CrGaS2Br2 in Pmm2, 2D sheet, 1 ML
functional: DFT-LDA
calculated band gap: 0.2 eV

W2SSeTe2 in P3m1, antimony substituting for tellurium (Sb_Te) (site 1 of 2), 1-in-8 replacement
functional: DFT-LDA
remark: doubtful: it includes the strain energy of another functional's geometry
substitution energy: 0.9 eV

VMoN2 in P-6m2
functional: DFT (PBEsol)
remark: doubtful: the average over energy may be far from the value at the Fermi level itself, and can even change the other way
density of states within about 0.4 eV of the Fermi level: 0.477 states/eV per atom

(11-20) lanthanum yttrium oxide surface in P3m1, t_film = 3.8 Å
functional: PBE0@PBE
electron affinity: 0.9 eV